According to HSE06 on r²SCAN geometries, an O atom (neighbours In at 2.09 Å (which has 6 O), In at 2.12 Å (5 O), In at 2.23 Å (5 O), In at 2.53 Å (5 O); 2.55 Å from the defect) at interstitial H (charge -1; as H on metal; nearest metals In at 1.8 Å, In at 2.0 Å, Ga at 3.2 Å, Zn at 3.3 Å and Ga at 3.5 Å) in non-crystalline In–Ga–Zn oxide with [In]:[Ga]:[Zn] = 3:1:1 (remark: such values missed their lab check; a learned potential made the glass; usually not the lowest form at this charge) has an oxygen-17 quadrupolar coupling C_Q of 2.46 MHz and an electric field gradient asymmetry parameter of 0.43.
At the harmonic transition-state theory on RPBE//rev-vdW-DF2 level, the surface step Co(CH₂CHCH₂)(CO)₃(ads) → Co(CH₂CHCH₂)(CO)₂(ads) + CO(ads) on Co/Si-terminated CoSi(100) with a preadsorbed H coverage of 15.4 nm⁻² (simulation cell of 1.56 nm² in the surface plane) (remark: an adsorbed state may be short-lived; may be too fast, as any rise to the separated fragments isn't counted; the reactant is unbound in this method, so this means little) shows a log10 of the rate constant of the forward reaction in s⁻¹ at 200 °C of 12.3, a log10 of the rate constant of the forward reaction in s⁻¹ at 300 °C of 12.6 and a log10 of the rate constant of the forward reaction in s⁻¹ at 400 °C of 12.8.
At the PW6B95-D3(BJ)//ωB97X-D3(BJ) level, the product complex of the gas-phase abstraction Al(N(CH3)2)3 + NH2 → Al(CH3NCH2)(N(CH3)2)2 + NH3 (multiplicity = 2) (remark: not checked against measurements) shows an enthalpy change from the free reactants at 298 K of -171.3 kJ mol⁻¹.
According to DFT (PBEsol), Ta4/Pt(111) (lowest-lying isomer found, unreacted with the support) (remark: the same calculation in r2SCAN+rVV10 missed its lab check; rests on an intact structure that is metastable against reacting with the surface) has an energy gain per atom on clustering of isolated adatoms (positive if clustering is favourable) of -0.38 eV, an energy to remove one atom from the cluster as an isolated adatom of -0.16 eV, a formation energy per atom with respect to bulk metal of 0.59 eV, a binding energy per atom relative to free atoms (positive = bound) of 8.34 eV and an energy to split into supported clusters of 2 and 2 atoms of 0.19 eV.
According to DFT-LDA, oxygen-substituted layered hexagonal AlN, held flat, with O on 6.25% of anion sites and charge-compensating vacancies on 2.08% of cation sites (clamped to the wurtzite phase's (0001) plane at -3% biaxial strain, Al47N45O3 cell) (remark: not checked against measurements) has a total energy relative to the wurtzite-structure film of 629.9 meV per formula unit.
At the r²SCAN with semicore states level, an O atom (bonded to 4 In at 2.07 to 2.28 Å) (the higher in coupling of 2 such) in a-In₂O₃ (quenched structure 6, no defects) (remark: such values missed their lab check; a learned potential made the glass) shows an oxygen-17 quadrupolar coupling C_Q of 2.13 MHz.
At the HSE06 hybrid DFT level, N on O's site next to Y on Zr's site in monoclinic ZrO2 in P21/c (in its lowest form at each charge) (remark: not checked against measurements) shows a defect relaxation volume in charge state +1 at E_F = E_VBM of 9.0 Å³ and a relaxation volume ΔV_rel of the +1 charge state, Fermi energy at the conduction band edge of 8.4 Å³.
At the LDA on r²SCAN+rVV10 geometries level, a ferroelectric Pca2_1 Hf₀.₅Zr₀.₅O₂(001) film sandwiched between W(110) electrodes under short-circuit conditions (8 cation monolayers, chemically ordered alloy, epitaxially strained bcc W, ideal abrupt monodomain, nonpolar reference cubic fluorite, Nb substituted for the electrode metal in the plane next to the film at the top interface, P pointing toward the bottom, away from the top interface) (remark: the same calculation in HSE06 missed its lab check) shows an electron Schottky barrier height with polarization pointing away from the interface of 0.90 eV, an n-type SBH (polarization into the interface) of 1.68 eV, a p-type SBH (polarization away from the interface) of 3.11 eV and a hole Schottky barrier height with polarization pointing toward the interface of 2.33 eV.
At the RPBE on rescaled r²SCAN geometries level, a substrate-free layer, 1.06 nm thick, parallel to the (100) plane of TiN (titanium nitride) in Fm-3m, no. 225 (thickness: 5 atomic layers, top-side adsorbate: ordered N at 5.6 atoms/nm², temperature: 300 K, transport direction: [001]) (remark: not checked against measurements) shows a ballistic-limit G/W of 13.4 G₀/nm, an area-normalized ballistic conductance of 0.970 ×10¹⁵ S/m², a ballistic conductance per area normalized to the bulk value of 0.883, a fraction of bulk conductivity at the same constant scattering time of 0.722 and a ballistic conductance normalised by that of the bare film for the same transport direction of 0.836.
At the r2SCAN meta-GGA level, Y-doped wurtzite Al₀.₆₇Sc₀.₃₃N with Y on 16.7% of cation sites ((0001) film, -2% biaxial strain, one Al₂₄Sc₁₆Y₈N₄₈ SQS, lowest-barrier unconstrained switching path found, 48 f.u.) (remark: not checked against measurements) shows a ferroelectric switching barrier of 53.0 meV per formula unit.
At the LAK on r²SCAN geometries level, a Zn atom (bonded to 4 O; 3.26 Å from the defect) at an O vacancy holding one H (charge -1; as H on metal; the missing O was bonded to 2 In and 2 Zn; nearest metals In at 1.4 Å, In at 2.3 Å, Zn at 2.4 Å, Zn at 3.1 Å and Zn at 3.1 Å) in non-crystalline In–Ga–Zn oxide with [In]:[Ga]:[Zn] = 2:1:3 (remark: such values missed their lab check; a learned potential made the glass; it may ionize in a larger cell; metals trap two of the electrons, and in HSE06 such forms are almost never as stable as charge +1) shows a ⁶⁷Zn quadrupolar coupling constant C_Q of 31.9 MHz.
At the r²SCAN on HSE06 geometries level, C on O's site next to Si on Ga's site in β-Ga2O3 in C2/m (charge 0, spin 1/2, on the Ga site with 4 O at a mean 1.84 Å and the O site with 3 Ga at a mean 1.87 Å, about C1 symmetry, nucleus: Ga with 1 C at 1.94 Å and 5 O at 1.98 to 2.20 Å, 1.94 Å from the atom with the most spin) (remark: the isotropic part lacks core polarization; in a test radical the isotropic part was over 25% off the all-electron value) shows an isotropic hf interaction constant a of ⁶⁹Ga of -213 MHz and a ⁶⁹Ga anisotropic hyperfine parameter b (A∥ = a + 2b) of 5.01 MHz.
According to LAK on r²SCAN geometries, a Zn atom (with a share of the trapped electrons; neighbours O at 1.95, 2.15 and 2.17 Å; nearest metal Zn at 2.40 Å; 1.77 Å from the defect) at an O vacancy holding one H (charge -1; as H on metal; the missing O was bonded to 4 Zn; nearest metals Zn at 1.6 Å, Zn at 1.8 Å, Zn at 1.8 Å, Zn at 2.3 Å and Zn at 3.1 Å) in non-crystalline In–Ga–Zn oxide with [In]:[Ga]:[Zn] = 1:3:6 (remark: such values missed their lab check; a learned potential made the glass; metals trap two of the electrons, and in HSE06 such forms are almost never as stable as charge +1) has a ⁶⁷Zn quadrupolar coupling constant C_Q of -22.1 MHz and an electric field gradient asymmetry parameter of 0.72.
At the HSE06 on r²SCAN+rVV10 geometries level, zinc blende AlN co-doped with 16.7% Ga and 16.7% Gd on the cation sites (unstressed, disorder represented by a single Al₃₂Ga₈Gd₈N₄₈ quasirandom cell) (remark: not checked against measurements; sensitive to the k-mesh or electronic state) shows an energy relative to the wurtzite phase of 48.5 meV per formula unit.
According to r²SCAN+rVV10, a C atom (in C3H9Si; bonded to 3 H and Si; one of 3 alike) of reacted SiMe3(NHSiMe3) (split into C3H9Si (on Si) and C3H10NSi (on Si)) on clean NiSi(010) surface (indexed in Pnma with b as the shortest axis) (areal coverage of 0.44 per square nanometer) (remark: the thin slab distorts; the surface is metastable, as it has a lower form; other products may be lower) has a C-H bond distance of 1.09 Å, a C-Si bond distance of 1.88 Å and a height relative to the topmost heavy atom of the surface before adsorption of 3.4 Å.
At the PBEsol ΔSCF on r²SCAN+rVV10 geometries level, an O atom (bonded to S, and to Si and Ti of the surface) of intact adsorbed SO2 on bare C54-TiSi2(001) (coverage 0.64 per nm²) (remark: its lab check passed, but had no case like this; the thin slab distorts; the surface is metastable, as it has a lower form; at best metastable, as a reacted form is lower) shows an O 1s BE (vs. E_F, one-point calibration to experiment) of 532.09 eV.
At the r2SCAN meta-GGA level, Sn replacing Ga, plus added H, near the interface of an amorphous HfO₂ layer on amorphous InGaZnO₄ (1.2 Å into the a-InGaZnO₄ from interface 1) (remark: one site in one model; includes a wider rearrangement of the stack; an unsure charge correction; not checked against measurements) shows a binding energy with respect to atomic H (positive = exothermic binding), q = +1 → +1 of 1.36 eV, a hydrogen binding energy (positive when bound, relative to the free atom) for E_F at the top of the valence band of amorphous InGaZnO₄ of 4.71 eV, a hydrogen binding energy (positive when bound, relative to the free atom) for a midgap Fermi level in amorphous InGaZnO₄ of 3.95 eV and an energy required to remove the H atom to a free atom, with the Fermi level at the CBM of amorphous InGaZnO₄ of 3.20 eV.
According to HSE06 hybrid DFT, vanadium (V, which isn't a vacancy) on Si's site in 3C-SiC in F-43m (3C polytype, charge -1, spin 1, about Td symmetry, nucleus: Si with 4 C at 1.88 to 1.89 Å, 4.35 Å from the atom with the most spin, mean of 6 alike) has an atomic spin population (Voronoi partitioning) of 0.000 electrons.
At the r2SCAN meta-GGA level, Zn₂SnO₄ (P₄₁₂₂), with 6.25% of Zn replaced by Ga (1.5 × 10^21 cm^-3) (periodic neutral impurity centers of point group 2, first coordination shell of 6 O, pristine r2SCAN lattice vectors, non-SOC calculation) (remark: the same calculation in HSE06 missed its lab check; another form is close in energy, and other methods may prefer it) shows a Burstein–Moss shift of the undoped host at the same electron concentration in the rigid-band approximation of 1.375 eV, an electron effective mass from the plasma frequency (undoped host, rigid bands, same n) of 0.471 m0 and an unscreened Drude plasma frequency of the pure host with equivalent rigid-band electron doping of 2.13 eV.
At the r2SCAN meta-GGA level, the recoil ejection of HfF5 from the surface of clean amorphous HfO₂ after replacing O with 2 F at 5.0 nm⁻² (kick along the outward normal to the entire HfF₅ group with the ligands it shares with neighbours, 1 Hf–F and 4 F–Hf surface bonds, Hf 1.87 Å beneath the top atom, cell area 1.19 nm², 0 K) (remark: a learned potential made the glass) shows a Hf–F distance (bond to the surface, before recoil) of 2.02 Å, a mean length of its F-Hf bonds to the surface before the kick of 2.17 Å, a mean Hf–F bond distance within the group prior to the kick of 2.02 Å, a sum of Bader charges over the group's atoms prior to recoil of -0.81 e, a pre-recoil Bader charge Q_B of the Hf that receives the kick of 2.80 e and an avg. Bader charge (bonded F neighbors, pre-kick) of -0.74 e.
At the r²SCAN on r²SCAN+rVV10 geometries level, a surface Ta atom (bonded to 10 Ta, and to O of the adsorbate; 0.1 Å above the adsorbate-free surface's top heavy atom; one of 2 alike) beside reacted OH (split into O (on Ta) and H (on Ta)) on bare Ta(110) (coverage 0.81 per nm²) (remark: other products may be lower) shows an initial-state Bader charge of Ta (no core hole) of 0.30 e, a Bader charge of Ta with the core hole (hole charge included) of -0.38 e and a range of initial-state Ta 4f7/2 core-level shifts among like atoms (max − min) of 0.07 eV.
At the HSE06 hybrid DFT level, tantalum at the aluminum position in wurtzite aluminum nitride (charge +1, spin 1/2, about Cs symmetry, nucleus: Al with 4 N at 1.87 to 1.91 Å, 3.03 Å from the atom with the most spin) (remark: the isotropic part lacks core polarization) shows a principal ²⁷Al hyperfine coupling of smallest magnitude of 38.3 MHz, an intermediate-magnitude principal component of A(²⁷Al) of 39.0 MHz and a principal ²⁷Al hyperfine coupling of largest magnitude of 42.1 MHz.
According to r²SCAN on r²SCAN+rVV10 geometries, a C atom (bonded to 3 H and Al; C-Al 1.96 Å) of intact adsorbed AlMe2Cl on β-Si3N4(10-10) with 4.5 NH2 and 4.5 NH per nm² (coverage 0.76 per nm²) has an initial-state Bader charge of C (no core hole) of -0.73 e, a Bader charge of C with the core hole (hole charge included) of -1.34 e and a change in adsorbate Bader electron population from the ground state to the core-hole state (overestimates electron transfer) of 0.08.
According to DD-PBE0 on HSE06 geometries, the complex formed by hafnium at the aluminum position and magnesium at the aluminum position in theta-alumina (charge +1, spin 1/2, on the Al site with 6 O at a mean 1.93 Å and the Al site with 6 O at a mean 1.93 Å, about C1 symmetry, nucleus: Al with 6 O at 1.87 to 1.96 Å, 1.96 Å from the atom with the most spin) (remark: HSE06, which gave the structure, may spread the hole too far; the isotropic part lacks core polarization) has an a_iso(²⁷Al) of -15.9 MHz and an axial part b of the aluminum-27 hyperfine interaction (A∥ = A_iso + 2b) of 1.18 MHz.
At the r2SCAN meta-GGA level, Os migration by the vacancy mechanism in HfN in Fm-3m (on Hf's site, paired with a vacancy of Hf) shows a Bader charge of Os in the lowest-energy configuration of 0.84 e, a μ(Os) in the lowest-energy state of 0 μ_B, a relaxation volume in the lowest-energy state of -5.8 Å³ and a shortest Os-N distance in the lowest-energy state of 2.20 Å.
According to LC-ωPBE-D3(BJ)/SMD//B3LYP-D4, the cleavage of the Si–Si bond in the Si cluster model SiH(SiH₃)₂-SiH₃ by aqueous HF₂⁻ (1 extra explicit water, etchant concentration 1 mol dm⁻³, secondary associative pathway (the lowest path found is another)) (remark: this method missed its lab check; with so few waters the barrier may be far off) has a Gibbs free energy barrier at 25 °C (largest rise from the reactants or any preceding minimum) of 134.8 kJ mol⁻¹.
At the rev-vdW-DF2 level, COOH* dissociation to CO₂* + H* on the Ti₅Si₃(0001) surface exposing both Si and Ti (remark: not checked against measurements; the program warned about an electronic state) shows a ΔE of reaction with adsorbates at infinite separation of -1.61 eV.
According to r2SCAN meta-GGA, Pt migration by the vacancy mechanism in HfC in Fm-3m (on C's site, paired with a vacancy of C) (remark: not checked against measurements) has a solute–vacancy binding enthalpy at 0 K (positive when the pair is bound) of 0.20 eV.
According to DD-PBE0 on HSE06 geometries, rhenium at the tin position in rutile tin dioxide (charge +2, spin 1/2, about D2h symmetry, nucleus: Sn with 6 O at 2.04 to 2.14 Å, 3.22 Å from the atom with the most spin, mean of 2 alike) (remark: the isotropic part lacks core polarization) has an isotropic ¹¹⁹Sn hyperfine coupling constant A_iso of -879 MHz and an anisotropic ¹¹⁹Sn hyperfine coupling constant b (A∥ = a + 2b) of -22.4 MHz.
According to r²SCAN+rVV10, the reaction O-Zr(NMe2)3* + H2 → O-ZrH(NMe2)2* + HNMe2 (co-reactant's ligand exchange; following O-H* + Zr(NMe2)4 → O-Zr(NMe2)3* + HNMe2; the grafted Zr is bonded to one O and one OH of the surface) on SiO₂(101) (α-cristobalite, 4.9 single silanols/nm²) (periodic cell with a 1.63 nm² cross section) (remark: the starting surface has a lower form) has a saddle-point distance R(H···N) of the bond formed in the reaction of 1.24 Å, a saddle-point distance R(Zr···H) of the bond formed in the reaction of 2.06 Å, a H-H distance at the transition state (a bond that the reaction breaks) of 1.11 Å, a TS bond length of the scissile Zr-N bond of 2.42 Å and a lower limit for the imaginary reaction-coordinate frequency of the activated complex of 671 cm^-1.
According to r²SCAN+rVV10, a C atom (bonded to 2 H, N and C; one of 4 alike) of intact adsorbed Hf(NEtMe)4 on OH/H-terminated Si(100)-(2×1) (one of each per dimer, all OH on the same side of the dimer row) (areal coverage of 0.42 per square nanometer) (remark: the surface is metastable, as it has a lower form; at best metastable, as a reacted form is lower) has a C-H bond distance of 1.10 Å, a C-N bond distance of 1.47 Å, a d(C–C) of 1.52 Å and a height relative to the topmost heavy atom of the surface before adsorption of 3.0 Å.
At the DFT (PBEsol) level, rock salt-type GaN:Li,Si (4.17% Li, 8.33% Si, relative to all cations) (unstressed, disorder represented by a single Ga₄₂Si₄Li₂N₄₈ quasirandom cell) (remark: the same calculation in HSE06 missed its lab check) shows a computed VBM–CBM gap (counting any defect levels) of 0.61 eV.